LuSF (P63/mmc): calculated and measured properties

### Density
| source | value | notes |
|---|---|---|
| GGA-PBE | 6.57 g/cm³ | calculated |
| r²SCAN | 6.73 g/cm³ | calculated |
| r²SCAN+rVV10 | 6.81 g/cm³ | calculated |
| measured | 6.73 g/cm³ | hexagonal β, X-ray density |